First-principles data

- orthorhombic HfTiSi4 [#22]: PET-OMat-S (machine-learned potential) GH 90.92 GPa, Hill-averaged Young's modulus 222.4 GPa
- tetragonal RhCo4 [#139]: MACE-MPA-0 (machine-learned potential) GH 103.7 GPa, Hill-averaged Young's modulus 267.3 GPa, second-order elastic constant C11 360.8 GPa, second-order elastic constant C12 89.87 GPa, second-order elastic constant C13 180.7 GPa, second-order elastic constant C33 275.8 GPa